{"formula": "a-SiO2 (4.1 OH/nm²)", "case": "reaction O-H* + Hf(MeCp)2Me(OMe) → O-Hf(MeCp)2Me* + MeOH (Hf(MeCp)2Me(OMe) = methoxo(methyl)bis(methylcyclopentadienyl)hafnium) at a full inhibitor layer of butylphosphonic acid (bound by BuPO3H2 + OH* → PC4H10O3* + H2O; 3.4 per nm²), 1.45 nm² cell", "xc": "optB88-vdW//r2SCAN+rVV10", "remark": "not checked against measurements; a higher saddle may lie on the way; a spectator ligand has slipped on or left its metal; an unconfirmed saddle; one patch of a glass that a learned potential made; the slab has a lower form", "transition-state energy relative to the separated reactants [eV]": 2.00, "E_TS − E_IS, with the adsorbed state as initial state (IS) [eV]": 3.35, "change in transition-state energy due to the inhibitor (inhibited − uninhibited, most favorable site on each) [eV]": 3.16}